Simulation summary

PtZrHfSe6 (P3m1), P_Se center (site 6 of 6), 1 in 24
functional: vdW-DF3-opt1
remark: doubtful: it includes the strain energy of another functional's geometry
ΔE_sub: 0.69 eV

Hg4CdZn3Te8 (Cm)
functional: PET-OMAD-S (machine-learned potential)
volume per atom: 32.0 A^3/atom

VTi3Te8 (R-3m)
functional: GAM
density of states within about 0.4 eV of the Fermi energy: 0.606 states/eV per atom
spin polarization near E_F: 26.64 %
largest atomic spin magnetic moment: 1.724 Bohr magnetons

KSbF6(001) slab (Fm-3m), 4.5 Å film
functional: PBEsol
CBM depth below vacuum: 3.92 eV

Ga2AuRhSr (P4/nmm), neutral Rh_Au center, 30-atom cell
functional: BEEF-vdW
density of states within about 0.4 eV of the Fermi energy: 0.413 states/eV per atom

MoNb2Se6 (C2/m), sheet, 2 layers
functional: rVV10
cleavage energy E_cl: 0.48 J/m^2

ScSbSe3 (R3m)
functional: LDA
directionally averaged hole effective mass (harmonic mean): 0.637 m0
Hill-averaged shear modulus G_H: 27.25 GPa
Hill Young's modulus E_H: 67.63 GPa
single-crystal elastic constant C11: 98.64 GPa
single-crystal elastic constant C12: 29.49 GPa

L21 SnPd2Hf(110) slab, 9.2 Å film
functional: PBEsol
surface energy per unit area: 1.46 J/m^2